First-principles data

Crystal  Method  Remark  Result
tetragonal Ag₂BaGeS₄ (100)/cubic CeO₂ (111)  r²SCAN+rVV10  -  work of interfacial separation 0.49 J/m2; shortest interfacial contact distance 2.69 angstrom; interface dipole potential 0.55 eV
cubic RuSi (100)/orthorhombic PbBr₂ (100)  r²SCAN+rVV10  -  work of interfacial separation 0.76 J/m2; shortest interfacial contact distance 2.60 angstrom; interface dipole potential -0.28 eV
I4/mmm TiAl3(101) on I-42d CuInTe2(110)  r²SCAN+rVV10  this method failed a lab check: work of separation  work of interfacial separation 1.83 J/m2
NbSe₂ bilayer  r²SCAN+rVV10  this method failed a lab check: work of separation  interlayer separation energy 0.376 J/m2
orthorhombic BeSiN₂ (100)/tetragonal NbO₂ (100)  r²SCAN+rVV10  -  work of interfacial separation 1.76 J/m2; shortest interfacial contact distance 1.59 angstrom; interface dipole potential 0.92 eV
cubic In₂O₃ (110)/orthorhombic GdAlO₃ (100)  r²SCAN+rVV10  -  work of interfacial separation 1.91 J/m2; shortest interfacial contact distance 2.09 angstrom; interface dipole potential 0.07 eV
Fd-3m TiW(111) [bcc (111)] on Fm-3m LaMg3(111)  r²SCAN+rVV10  -  work of interfacial separation 3.09 J/m2; shortest interfacial contact distance 2.85 angstrom; contact potential difference 1.12 eV
Sr (111)/Al-terminated Ti₂AlC (0001) interface  r²SCAN+rVV10  -  work of separation (WoS) 1.49 J/m2; W_ad (capped at 2γ_metal) 0.86 J/m2; equilibrium contact angle 0 deg; equilibrium interfacial distance d_0 2.63 angstrom